Simulation summary

ThH2Br2 (space group No. 186) by PBEsol => electron–phonon contribution to dE_g/dT near 300 K (lattice held fixed) -0.906 meV/K, PBEsol high-frequency dielectric constant 5.4, static dielectric constant (PBEsol) 10.0, average polar phonon energy (PBEsol) 38 meV
SrHBr (space group No. 129) by PBEsol => electron–phonon contribution to dE_g/dT near 300 K (lattice held fixed) -0.622 meV/K, PBEsol high-frequency dielectric constant 4.1, static dielectric constant (PBEsol) 9.9, average polar phonon energy (PBEsol) 36 meV